Simulation summary

Calculations on Nb7Mo4ReO32(001) (P1) with r2SCAN (remark: may be polar) yield a surface energy of 0.86 J/m2.

Calculations on BiInS (C2/m) with optB86b-vdW yield a magnetic moment of 0.00 μB/atom.

With r2SCAN+rVV10, we obtain for ordered Cs0.25K0.75MgF3 (Cmcm) a bulk modulus of 69 GPa.

With r2SCAN, we obtain for BeGeN2 (P-4m2) a magnetic moment of 0.00 μB/atom.

Calculations on InZr2S3 (P-6m2) with r2SCAN yield a formation energy of -1.46 eV/atom.

With r2SCAN, we obtain for Pd2Cu12AgAu9 (P4mm) a bulk modulus of 155 GPa.

With r2SCANh, we obtain for Be4B6O13 (I-43m) a computed band gap of 8.33 eV.

With r2SCAN, we obtain for Ta2Te2O11 (Pnma) a formation energy of -1.93 eV/atom.